Computed values

With PBE+SOC, we obtain for Sn3Si4C5Ge2 (space group Cm) a density of states N(E) averaged over approximately E$_{F}$ ± 0.4 eV of 0.185 states/eV per atom.

With GGA-PBEsol, we obtain for Sn (space group P4/nmm) (-1% uniaxial strain along [001]) a density of states N(E) averaged over approximately E$_{F}$ ± 0.4 eV of 0.538 states/eV per atom, a maximum phonon frequency at Γ (simulation cell) of 120.5 cm^-1, an E(ε) − E(0) of 23.45 meV atom⁻¹ and a uniaxial tensile stress (negative in compression) of -0.983 GPa.